Sn2Zn3Co2Mg (P3m1, #156) was studied in r2SCAN, where its D_calc equals 7.435 g/cc, its average nearest-neighbor distance equals 2.522 Å, its lattice parameter a equals 4.271 Å, its c-axis lattice parameter equals 8.140 Å and its average distance from Sn to its 3 nearest neighbors equals 2.468 Å.

RhPtCa2Si2 (P21/m, #11) (2 + 2 superlattice) was studied in r2SCAN, where its D_calc equals 6.066 g/cc, its average nearest-neighbor distance equals 2.634 Å, its lattice parameter a equals 7.251 Å, its unit-cell parameter b equals 4.047 Å, its c-axis lattice parameter equals 8.103 Å and its β (conventional cell) equals 90.03 °.

Rh2Ti3Zr3Hf4 (R-3m, #166) (1 + 1 superlattice) was studied in r2SCAN, where its D_calc equals 9.478 g/cc, its average nearest-neighbor distance equals 2.729 Å, its lattice parameter a equals 5.730 Å, its c-axis lattice parameter equals 24.71 Å, its average distance from Ti to its 12 nearest neighbors equals 2.951 Å and its average distance from Zr to its 12 nearest neighbors equals 3.030 Å.

Within r2SCAN, ZrNbMo2SiGe (P21) (2 + 2 superlattice) is found to have a D_calc of 8.013 g/cc, an average nearest-neighbor distance of 2.571 Å, a lattice parameter a of 6.899 Å, a unit-cell parameter b of 8.212 Å, a c-axis lattice parameter of 6.976 Å and a β (conventional cell) of 90.01 °.

Sn2Co4CuMn (P4/mmm, #123) (1 + 1 superlattice) was studied in PBEsol, where its D_calc equals 9.697 g/cc, its average nearest-neighbor distance equals 2.561 Å, its lattice parameter a equals 3.867 Å, its average distance from Mn to its 14 nearest neighbors equals 2.723 Å and its average distance from Cu to its 14 nearest neighbors equals 2.745 Å.

Al2Ta3Zr (Fmm2, #42) was studied in r2SCAN, where its D_calc equals 10.64 g/cc, its average nearest-neighbor distance equals 2.699 Å, its lattice parameter a equals 5.182 Å, its unit-cell parameter b equals 9.181 Å, its c-axis lattice parameter equals 9.026 Å and its average distance from Al to its 10 nearest neighbors equals 2.725 Å.

Li2SrO2 (I41/amd, #141) was studied in HSE06, where its D_calc equals 3.252 g/cc, its average nearest-neighbor distance equals 1.942 Å, its lattice parameter a equals 5.229 Å, its c-axis lattice parameter equals 9.974 Å and its average distance from Li to its 2 nearest neighbors equals 1.803 Å.

Within r2SCAN, FeRuN4 (P21212) (2 + 2 superlattice) is found to have a D_calc of 7.107 g/cc, an average nearest-neighbor distance of 1.550 Å, a lattice parameter a of 3.936 Å, a unit-cell parameter b of 4.758 Å, a c-axis lattice parameter of 5.314 Å and an average distance from Ru to its 6 nearest neighbors of 2.053 Å.

Within HSE06, GaAlCuAgSe2Te2 (C2, #5) (1 + 1 superlattice) is found to have a D_calc of 5.391 g/cc, an average nearest-neighbor distance of 2.510 Å, a lattice parameter a of 8.489 Å, a unit-cell parameter b of 11.58 Å, a c-axis lattice parameter of 5.969 Å and a β (conventional cell) of 134.3 °.

Within r2SCAN, IrSiP (Pmn21) is found to have a D_calc of 9.146 g/cc, an average nearest-neighbor distance of 2.323 Å, a lattice parameter a of 2.867 Å, a unit-cell parameter b of 5.288 Å, a c-axis lattice parameter of 6.018 Å and an average distance from Si to its 6 nearest neighbors of 2.558 Å.

Hf2SiGeO8 (P2/c, #13) (2 + 2 superlattice) was studied in HSE06, where its D_calc equals 7.324 g/cc, its average nearest-neighbor distance equals 1.747 Å, its lattice parameter a equals 5.572 Å, its unit-cell parameter b equals 9.340 Å, its c-axis lattice parameter equals 5.575 Å and its β (conventional cell) equals 113.7 °.

Within r2SCAN, Ag2Pd2Rh2ZrHf (Pmmm, #47) (2 + 2 superlattice) is found to have a D_calc of 11.62 g/cc, an average nearest-neighbor distance of 2.738 Å, a lattice parameter a of 4.031 Å, a unit-cell parameter b of 4.312 Å, a c-axis lattice parameter of 14.87 Å and an average distance from Zr to its 12 nearest neighbors of 2.853 Å.